With DFT-r2SCAN, we obtain for a free-standing (110) slab, 0.76 nm thick, of Cu [Fm3̄m] (thickness: 6 atomic layers, top-side adsorbate: ordered Cl at 5.5 atoms/nm², temperature: 300 K, transport direction: [11̄0]) (remark: not checked against measurements) a ballistic conductance per unit width of 8.20 G₀/nm, a ballistic conductance per unit cross-sectional area of 0.838 ×10¹⁵ S/m², a ballistic conductance per unit area normalised by its bulk value of 0.713, a (σ/τ)/(σ/τ)_bulk at equal constant τ of 0.550 and a G_bal/G_bal,clean along the same crystal direction of 0.630.

With DFT-r2SCAN, we obtain for a free-standing (111) slab, 3.08 nm thick, of Rh [Fm3̄m] (14 atomic layers thick, [12̄1] transport direction, T = 300 K) (remark: not checked against measurements; magnetic here, unlike the bulk, perhaps spuriously; functionals differ widely on its moments) a ballistic conductance per unit width for a Fermi level shift of -0.2 eV of 74.2 G₀/nm, a ballistic conductance per unit width for a Fermi level shift of -0.1 eV of 72.3 G₀/nm, a ballistic conductance per unit width for a Fermi level shift of +0.1 eV of 71.8 G₀/nm and a ballistic conductance per unit width for a Fermi level shift of +0.2 eV of 71.5 G₀/nm.